WMn2O7 (P21/c) by r²SCAN+U+rVV10 → heat of formation -1.9 eV atom⁻¹
AgScC (P4/mmm) by DFT (r2SCAN) → heat of formation -0.4 eV atom⁻¹
BiGeSe4 (P21/c) by r²SCAN+rVV10 → heat of formation -0.3 eV atom⁻¹
ScNiSe (P4/nmm) by r²SCAN+rVV10 → heat of formation -0.9 eV atom⁻¹
lanthanum fluoride (Pm-3n) by DFT (r2SCAN) → heat of formation -4.4 eV atom⁻¹; vs lab value: LaF3 (P-3c1): formation enthalpy -1699.5 kJ/mol (298 K)
Mo2Co4ZnLiN8 (P-42m) by DFT (r2SCAN) → heat of formation -0.2 eV atom⁻¹
Pd5CoVTe2 (I4mm) by DFT (r2SCAN) → heat of formation -0.2 eV atom⁻¹
Ni2GeO4 (Fd-3m) by r²SCAN+U → heat of formation -1.6 eV atom⁻¹
Ga3MoZr (P6222) by DFT (r2SCAN) → heat of formation -0.4 eV atom⁻¹
vanadium monosulfide (P63/mmc) by r²SCAN+rVV10 → heat of formation -1.3 eV atom⁻¹; vs lab value: formation enthalpy -188 kJ/mol (B8, 298 K)
CuAl3O6 (R-3) by DFT (r2SCAN) → heat of formation -2.6 eV atom⁻¹
ScAuMgSiS4 (Pnnm) by r²SCAN+rVV10 → heat of formation -1.1 eV atom⁻¹
Mn3BN (Cmcm) by DFT (r2SCAN) → heat of formation -0.4 eV atom⁻¹
PdCo7 (Fm-3m) by DFT (r2SCAN) → heat of formation 0.1 eV atom⁻¹
Sn2InCo (Immm) by DFT (r2SCAN) → heat of formation 0.0 eV atom⁻¹
SnWO5 (P4/nmm) by r²SCAN+rVV10 → heat of formation -2.0 eV atom⁻¹
Co4Si3 (P21) by DFT (r2SCAN) → heat of formation -0.4 eV atom⁻¹
SiP2N4S (P21) by r²SCAN+rVV10 → heat of formation -0.6 eV atom⁻¹
MoAu4Te4 (P-1) by r²SCAN+rVV10 → heat of formation -0.1 eV atom⁻¹
Al2B5 (Cmcm) by DFT (r2SCAN) → heat of formation 0.0 eV atom⁻¹
Bi4Se5 (P21/m) by r²SCAN+rVV10 → heat of formation -0.4 eV atom⁻¹
ordered Sc0.25Ga0.75N (P3m1) by DFT (r2SCAN) → heat of formation -1.0 eV atom⁻¹
ZnSi2O5 (P21/c) by r²SCAN+rVV10 → heat of formation -2.7 eV atom⁻¹
Sc2CuS4 (Fd-3m) by DFT (r2SCAN) → heat of formation -1.6 eV atom⁻¹